r²SCAN run on orthorhombic SiO2 (C2221), uniaxial [001] strain of +3% finished: energy difference ΔE with respect to the unstrained lattice = 1.324 meV atom⁻¹, uniaxial stress (tension positive) = 1.272 GPa
SevenNet-l3i5 (machine-learned potential) run on cubic perovskite SrTiO3, uniaxial [111] strain of +0.5% finished: energy difference ΔE with respect to the unstrained lattice = 0.234 meV atom⁻¹, uniaxial stress (tension positive) = 1.224 GPa
r²SCAN run on LuScSi2O7 (C2), +5.4% shear strain between [010] and [001] finished: energy difference ΔE with respect to the unstrained lattice = 8.597 meV atom⁻¹, shear stress = 4.255 GPa
MACE-MPA-0 (machine-learned potential) run on monoclinic Y3Sc2AlN6 (Cm), biaxial ε∥ = +1.6%, (100) plane finished: energy difference ΔE with respect to the unstrained lattice = 6.888 meV atom⁻¹, average of the two in-plane principal stresses (tension taken as positive) = 4.933 GPa
LDA run on perovskite CsCdF3, biaxial ε∥ = +2%, (111) plane finished: energy difference ΔE with respect to the unstrained lattice = 4.123 meV atom⁻¹, average of the two in-plane principal stresses (tension taken as positive) = 1.927 GPa
SevenNet-0 (machine-learned potential) run on rhombohedral ordered LiTa0.5Nb0.5S3 (R-3), uniaxial strain ∥ [0001]: -1.5%, transverse dimensions constant finished: energy difference ΔE with respect to the unstrained lattice = 1.661 meV atom⁻¹, uniaxial stress (tension positive) = -1.866 GPa
EAM (force field) run on trigonal Fe2Ni3 (P-3m1), biaxial ε∥ = -3%, (0001) plane finished: energy difference ΔE with respect to the unstrained lattice = 26.55 meV atom⁻¹, average of the two in-plane principal stresses (tension taken as positive) = -13.96 GPa
PBE run on orthorhombic TiWO5 (Pmn21), biaxial ε∥ = +0.5%, (010) plane finished: energy difference ΔE with respect to the unstrained lattice = 0.759 meV atom⁻¹, average of the two in-plane principal stresses (tension taken as positive) = 1.791 GPa
Stillinger-Weber (force field) run on Mo2SSe3, sheet, +3% uniaxial strain along a shortest lattice vector finished: energy difference ΔE with respect to the unstrained lattice = 8.189 meV atom⁻¹, uniaxial stress (tension positive) = 2.792 N/m
PBE run on tetragonal Ba3HfTi2O9 (P4mm), uniaxial [001] strain of -3% finished: energy difference ΔE with respect to the unstrained lattice = 4.956 meV atom⁻¹, uniaxial stress (tension positive) = -5.229 GPa
PET-MAD-S 1.6 (machine-learned potential) run on rhombohedral ordered Ga0.6Al0.4Sb (R3m), (0001) biaxial strain, ε∥ = +4.5%, ε⊥ = 0 finished: energy difference ΔE with respect to the unstrained lattice = 41.10 meV atom⁻¹, average of the two in-plane principal stresses (tension taken as positive) = 4.622 GPa
SevenNet-0 (machine-learned potential) run on tetragonal Pb2HfSnO6 (P4/m), (001) biaxial strain, ε∥ = -2.25%, ε⊥ = 0 finished: energy difference ΔE with respect to the unstrained lattice = 15.58 meV atom⁻¹, average of the two in-plane principal stresses (tension taken as positive) = -8.219 GPa
SevenNet-l3i5 (machine-learned potential) run on monoclinic NaFeO2 (C2/m), biaxial ε∥ = +0.8%, (100) plane finished: energy difference ΔE with respect to the unstrained lattice = 0.894 meV atom⁻¹, average of the two in-plane principal stresses (tension taken as positive) = 1.593 GPa
MEAM (force field) run on NiPt (P3m1), -1.6% biaxial strain in the (11-20) plane finished: energy difference ΔE with respect to the unstrained lattice = 7.028 meV atom⁻¹, average of the two in-plane principal stresses (tension taken as positive) = -5.332 GPa
PET-MAD-S 1.6+D3(BJ) (machine-learned potential) run on tetragonal ordered Hf0.75Zr0.25O2 (P-42m), biaxial ε∥ = -3.6%, (001) plane finished: energy difference ΔE with respect to the unstrained lattice = 57.44 meV atom⁻¹, average of the two in-plane principal stresses (tension taken as positive) = -24.23 GPa
rev-vdW-DF2 run on orthorhombic Sr2Pb2O3S (Fmm2), biaxial ε∥ = -0.8%, (001) plane finished: energy difference ΔE with respect to the unstrained lattice = 0.733 meV atom⁻¹, average of the two in-plane principal stresses (tension taken as positive) = -0.635 GPa
PET-MAD-S 1.6 (machine-learned potential) run on monoclinic ordered Ge0.5Si0.5O2 (C2), uniaxial [100] strain of +1.5% finished: energy difference ΔE with respect to the unstrained lattice = 0.704 meV atom⁻¹, uniaxial stress (tension positive) = 0.987 GPa
PBEsol run on Cu2WS4, two-dimensional (2D) nanosheet, biaxial strain ε∥ = +4% finished: energy difference ΔE with respect to the unstrained lattice = 24.18 meV atom⁻¹, average in-plane stress (tensile positive) = 2.216 N/m
PBE run on trigonal Sr3MgNb2O9 (P-3m1), uniaxial strain ∥ [11-20]: +1%, transverse dimensions constant finished: energy difference ΔE with respect to the unstrained lattice = 0.989 meV atom⁻¹, uniaxial stress (tension positive) = 2.360 GPa
MACE-MPA-0 (machine-learned potential) run on monoclinic ordered PbS0.5Se0.5 (P21/m), uniaxial [001] strain of +1.2% finished: energy difference ΔE with respect to the unstrained lattice = 0.522 meV atom⁻¹, uniaxial stress (tension positive) = 0.492 GPa
GFN1-xTB (tight binding) run on tetragonal ordered Ga0.5Al0.5P (P-4m2), biaxial ε∥ = -1%, (001) plane finished: energy difference ΔE with respect to the unstrained lattice = 1.430 meV atom⁻¹, average of the two in-plane principal stresses (tension taken as positive) = -1.078 GPa
PET-OMat-S (machine-learned potential) run on trigonal RuNi2Si6 (P-3m1), +1.5% shear, axes [11-20] and [1-100] finished: energy difference ΔE with respect to the unstrained lattice = 0.283 meV atom⁻¹, shear stress = 0.434 GPa
SevenNet-l3i5 (machine-learned potential) run on CoPtNi2Si4 (Pm), -1% biaxial strain in the (001) plane finished: energy difference ΔE with respect to the unstrained lattice = 1.562 meV atom⁻¹, average of the two in-plane principal stresses (tension taken as positive) = -1.991 GPa
r2SCAN+D4 run on orthorhombic K5RbS6 (Amm2), biaxial ε∥ = -1.5%, (100) plane finished: energy difference ΔE with respect to the unstrained lattice = 1.671 meV atom⁻¹, average of the two in-plane principal stresses (tension taken as positive) = -0.577 GPa